Ta3Ga2N (P4132) was studied in DFT-PBEsol, where its Poisson's ratio νH in the Hill approximation equals 0.291, its speed of sound (longitudinal, polycrystalline) equals 5.227 km/s, its polycrystalline transverse sound velocity equals 2.838 km/s and its θD^el equals 391.3 K.
tetragonal V-Cr-Pt compound V3CrPt4 (I4/mmm) was studied in DFT (r2SCAN) (remark: doubtful), where its Poisson's ratio νH in the Hill approximation equals 0.253, its speed of sound (longitudinal, polycrystalline) equals 5.132 km/s, its polycrystalline transverse sound velocity equals 2.950 km/s and its θD^el equals 402.0 K.
Within DFT-PBEsol, cubic LuAlH6 (lutetium aluminum hydride) (Fm-3m) is found to have a Poisson's ratio νH in the Hill approximation of 0.282, a speed of sound (longitudinal, polycrystalline) of 4.981 km/s, a polycrystalline transverse sound velocity of 2.744 km/s and a θD^el of 385.6 K.
Within hybrid DFT (HSE06), cubic ordered Pd3Al0.5In0.5 (Fm-3m) is found to have a Poisson's ratio νH in the Hill approximation of 0.404, a speed of sound (longitudinal, polycrystalline) of 4.413 km/s, a polycrystalline transverse sound velocity of 1.768 km/s and a θD^el of 240.1 K.
Within DFT (r2SCAN), cubic PtSe (platinum selenide) (Fm-3m) is found to have a Poisson's ratio νH in the Hill approximation of 0.377, a speed of sound (longitudinal, polycrystalline) of 3.959 km/s, a polycrystalline transverse sound velocity of 1.758 km/s and a θD^el of 225.0 K.
cubic HfSi (hafnium silicide) (Fm-3m) was studied in DFT-PBEsol, where its Poisson's ratio νH in the Hill approximation equals 0.347.
cubic BeZn3S4 (beryllium zinc sulfide) (P-43m) was studied in PET-MAD-S 1.6 (machine-learned potential), where its Poisson's ratio νH in the Hill approximation equals 0.273, its speed of sound (longitudinal, polycrystalline) equals 5.971 km/s, its polycrystalline transverse sound velocity equals 3.338 km/s and its θD^el equals 420.8 K.
cubic Fe5Ge3 (iron germanide) (Im-3m) was studied in DFT-PBEsol, where its Poisson's ratio νH in the Hill approximation equals 0.319, its speed of sound (longitudinal, polycrystalline) equals 6.228 km/s, its polycrystalline transverse sound velocity equals 3.209 km/s and its θD^el equals 477.6 K.
Within DFT (r2SCAN), tetragonal Ca4Ru4B3C (I4mm) (remark: doubtful) is found to have a Poisson's ratio νH in the Hill approximation of 0.231.
orthorhombic Fe-In-Sn-Pb compound Fe3InSnPb (Amm2) was studied in DFT (r2SCAN), where its Poisson's ratio νH in the Hill approximation equals 0.245, its speed of sound (longitudinal, polycrystalline) equals 3.912 km/s, its polycrystalline transverse sound velocity equals 2.273 km/s and its θD^el equals 281.0 K.
Within hybrid DFT (HSE06), tetragonal Ti-V-In compound TiVIn (I4mm) is found to have a Poisson's ratio νH in the Hill approximation of 0.210, a speed of sound (longitudinal, polycrystalline) of 5.588 km/s, a polycrystalline transverse sound velocity of 3.384 km/s and a θD^el of 427.0 K.
Within DFT-PBEsol, Na10CuAgAs4 (P2/m) is found to have a Poisson's ratio νH in the Hill approximation of 0.329, a speed of sound (longitudinal, polycrystalline) of 3.623 km/s, a polycrystalline transverse sound velocity of 1.828 km/s and a θD^el of 214.8 K.
Within DFT-PBEsol, pyrochlore In2Ir2O7 is found to have a Poisson's ratio νH in the Hill approximation of 0.304, a speed of sound (longitudinal, polycrystalline) of 5.828 km/s, a polycrystalline transverse sound velocity of 3.093 km/s and a θD^el of 457.4 K.
Within DFT (r2SCAN), orthorhombic Fe2BiSbO8 (Immm) (remark: not the ground state) is found to have a Poisson's ratio νH in the Hill approximation of 0.301, a speed of sound (longitudinal, polycrystalline) of 6.678 km/s, a polycrystalline transverse sound velocity of 3.565 km/s and a θD^el of 523.9 K.
monoclinic Pt2FeNi2Si2 (platinum iron nickel silicide) (C2/m) was studied in DFT (r2SCAN), where its Poisson's ratio νH in the Hill approximation equals 0.360, its speed of sound (longitudinal, polycrystalline) equals 4.982 km/s, its polycrystalline transverse sound velocity equals 2.328 km/s and its θD^el equals 334.8 K.
cubic Sc6Al2O (scandium aluminum oxide) (Fm-3m) was studied in DFT-PBEsol, where its Poisson's ratio νH in the Hill approximation equals 0.240, its speed of sound (longitudinal, polycrystalline) equals 6.781 km/s, its polycrystalline transverse sound velocity equals 3.966 km/s and its θD^el equals 494.3 K.
orthorhombic Sr3GeO (Imma) was studied in DFT-PBEsol (remark: doubtful), where its Poisson's ratio νH in the Hill approximation equals 0.333, its speed of sound (longitudinal, polycrystalline) equals 4.012 km/s, its polycrystalline transverse sound velocity equals 2.008 km/s and its θD^el equals 228.8 K.
Within DFT (r2SCAN), cubic Mo3As (molybdenum arsenide) (Pm-3n) is found to have a Poisson's ratio νH in the Hill approximation of 0.329, a speed of sound (longitudinal, polycrystalline) of 6.157 km/s, a polycrystalline transverse sound velocity of 3.108 km/s and a θD^el of 419.9 K.
Within DFT (r2SCAN), rock-salt LuS (Fm-3m) is found to have a Poisson's ratio νH in the Hill approximation of 0.305, a speed of sound (longitudinal, polycrystalline) of 4.463 km/s, a polycrystalline transverse sound velocity of 2.363 km/s and a θD^el of 293.3 K.